Computed values

formula & symmetry & case & theory & result \\
\hline
YTiGe & I4/mmm & (001) surface & r2SCAN+rVV10 & electron work function 3.0 eV \\
Y7CuIn8Te16 (yttrium copper indium telluride) & R-3m & element: Cu & a learned potential, harmonic, on a structure that the potential relaxed and DFT didn't & lowest zone-center optical phonon frequency (MLIP, imaginary shown as negative) -36 cm^-1; maximum phonon frequency at Γ from a machine-learned interatomic potential (no NAC) 187 cm^-1; lowest vibrational wavenumber among modes that double the unit cell (machine-learned force field, negative when imaginary) -36 cm^-1; frequency of the most unstable phonon mode with a machine-learned interatomic potential (negative, or 0 if all modes are stable) -36 cm^-1; maximum phonon frequency (machine-learning potential) 190 cm^-1 \\
LaNiBN & P4/nmm & - & DFT (r2SCAN) & shear modulus 61 GPa; Young's modulus 163 GPa \\
ZnSc3N2 (zinc scandium nitride) & P63/mmc & - & DFT (r2SCAN) & lowest E_f (antisite pair) 2.50 eV \\